When YNi12B6 (R-3m) (r2SCAN structure) is calculated with r2SCAN with spin–orbit coupling + Boltzmann transport with a constant mean free path (remark: the same calculation in r2SCAN missed its lab check), the apparent carrier density from the size of the mean Hall coefficient at 295 K is 20.1 ×10²² cm⁻³ and the Hall mobility at 295 K per nm of mean free path is 0.223 cm²/(V s). When BaCu2As2 (I4/mmm, no. 139) (r2SCAN-relaxed structure) is calculated with r2SCAN with spin–orbit coupling + Boltzmann transport with a constant mean free path (remark: the same calculation in r2SCAN missed its lab check), the apparent carrier density from the size of the mean Hall coefficient at 295 K is 6.01 ×10²² cm⁻³ and the Hall mobility at 295 K per nm of mean free path is 0.678 cm²/(V s). When Zr4CuP (P4/mcc, no. 124) (r2SCAN-relaxed structure) is calculated with r2SCAN + Boltzmann transport with a constant mean free path (remark: this method missed its lab check; the bands' parts of the mean Hall coefficient nearly cancel, so unequal scattering could change even its sign), the apparent carrier density from the size of the mean Hall coefficient at 295 K is 4.47 ×10²² cm⁻³ and the Hall mobility at 295 K per nm of mean free path is 0.799 cm²/(V s). We ran r2SCAN + Boltzmann transport with a constant mean free path on ZrNiGa (P-62m, no. 189) (r2SCAN-relaxed structure) (remark: this method missed its lab check; so anisotropic that a polycrystal's value can lie far from the mean; numerically unsure, as it hardly conducts in one direction) and found that its apparent carrier density from the size of the mean Hall coefficient at 295 K is 0.418 ×10²² cm⁻³. We ran PBEsol + Boltzmann transport with a constant mean free path on Y2Mo3Si4 (P21/c, no. 14) (geometry optimized at the r²SCAN level, axis convention c < a < b) (remark: the same calculation in r2SCAN missed its lab check) and found that its apparent carrier density from the size of the mean Hall coefficient at 295 K is 0.512 ×10²² cm⁻³ and its Hall mobility at 295 K per nm of mean free path is 2.56 cm²/(V s). We ran r2SCAN with spin–orbit coupling + Boltzmann transport with a constant mean free path on LaIrIn5 (P4/mmm) (r2SCAN structure) (remark: the same calculation in r2SCAN missed its lab check) and found that its apparent carrier density from the size of the mean Hall coefficient at 295 K is 8.32 ×10²² cm⁻³ and its Hall mobility at 295 K per nm of mean free path is 0.396 cm²/(V s). When FeAl6 (Cmcm, no. 63) (relaxed using the r2SCAN functional, b the shortest axis and c the longest) is calculated with LAK + Boltzmann transport with a constant mean free path (remark: the same calculation in r2SCAN missed its lab check; so anisotropic that a polycrystal's value can lie far from the mean), the apparent carrier density from the size of the mean Hall coefficient at 295 K is 3.33 ×10²² cm⁻³ and the Hall mobility at 295 K per nm of mean free path is 0.819 cm²/(V s). When Al5W (P6322, no. 182) (r2SCAN-relaxed structure) is calculated with PBEsol + Boltzmann transport with a constant mean free path (remark: the same calculation in r2SCAN missed its lab check), the apparent carrier density from the size of the mean Hall coefficient at 295 K is 1.68 ×10²² cm⁻³ and the Hall mobility at 295 K per nm of mean free path is 1.50 cm²/(V s). We ran r2SCAN with spin–orbit coupling + Boltzmann transport with a constant mean free path on Li2AuIn (F-43m, no. 216) (r2SCAN-relaxed structure) (remark: the same calculation in r2SCAN missed its lab check) and found that its apparent carrier density from the size of the mean Hall coefficient at 295 K is 9.58 ×10²² cm⁻³ and its Hall mobility at 295 K per nm of mean free path is 0.649 cm²/(V s). We ran LAK + Boltzmann transport with a constant mean free path on YPdTl (P-62m, no. 189) (r2SCAN-relaxed structure) (remark: the same calculation in r2SCAN missed its lab check; so anisotropic that a polycrystal's value can lie far from the mean) and found that its apparent carrier density from the size of the mean Hall coefficient at 295 K is 1.78 ×10²² cm⁻³ and its Hall mobility at 295 K per nm of mean free path is 1.79 cm²/(V s). We ran HSE06 + Boltzmann transport with a constant mean free path on LaRh2B2C (I4/mmm, no. 139) (r2SCAN-relaxed structure) (remark: the same calculation in r2SCAN missed its lab check) and found that its apparent carrier density from the size of the mean Hall coefficient at 295 K is 3.33 ×10²² cm⁻³ and its Hall mobility at 295 K per nm of mean free path is 1.25 cm²/(V s). We ran r2SCAN with spin–orbit coupling + Boltzmann transport with a constant mean free path on BaPt2Cd4 (P42/mnm, no. 136) (r2SCAN-relaxed structure) (remark: the same calculation in r2SCAN missed its lab check) and found that its apparent carrier density from the size of the mean Hall coefficient at 295 K is 8.46 ×10²² cm⁻³ and its Hall mobility at 295 K per nm of mean free path is 0.390 cm²/(V s). When CaMo6S8 (R-3, no. 148) (r2SCAN-relaxed structure) is calculated with r2SCAN with spin–orbit coupling + Boltzmann transport with a constant mean free path (remark: the same calculation in r2SCAN missed its lab check), the apparent carrier density from the size of the mean Hall coefficient at 295 K is 0.982 ×10²² cm⁻³ and the Hall mobility at 295 K per nm of mean free path is 1.72 cm²/(V s). We ran PBEsol + Boltzmann transport with a constant mean free path on V2H (C2/m) (r2SCAN structure, axes b < a < c) (remark: the same calculation in r2SCAN missed its lab check; the lattice has imaginary phonons at 295 K in one or more functionals) and found that its apparent carrier density from the size of the mean Hall coefficient at 295 K is 3.88 ×10²² cm⁻³ and its Hall mobility at 295 K per nm of mean free path is 2.33 cm²/(V s). We ran r2SCAN with spin–orbit coupling + Boltzmann transport with a constant mean free path on Rb2LaNb2O7 (Cmcm, no. 63) (crystal structure from r²SCAN, lattice constants ordered c < b < a) (remark: the same calculation in r2SCAN missed its lab check; the mean Hall coefficient's sign depends on the scattering that is assumed; may not be converged; so anisotropic that a polycrystal's value can lie far from the mean; numerically unsure, as it hardly conducts in one direction) and found that its apparent carrier density from the size of the mean Hall coefficient at 295 K is 0.290 ×10²² cm⁻³. When PdAl2 (Fm-3m, no. 225) (r2SCAN-relaxed structure) is calculated with HSE06 + Boltzmann transport with a constant mean free path (remark: the same calculation in r2SCAN missed its lab check), the apparent carrier density from the size of the mean Hall coefficient at 295 K is 11.8 ×10²² cm⁻³ and the Hall mobility at 295 K per nm of mean free path is 0.676 cm²/(V s).